| crystal | case | functional | remark | nuclear quadrupole coupling constant C_Q of ¹⁷O [MHz] |
|---|---|---|---|---|
| non-crystalline In$_{2}$O$_{3}$ | O atom (bonded to 3 In; 3.80 Å from the defect) at an O vacancy (charge +2; the missing O was bonded to 3 In; nearest metals In at 2.3 Å, In at 2.4 Å, In at 3.3 Å, In at 3.4 Å and In at 4.0 Å) | HSE06 on r2SCAN geometries | such values missed their lab check; a learned potential made the glass; includes a lasting rearrangement of the glass | 4.04 |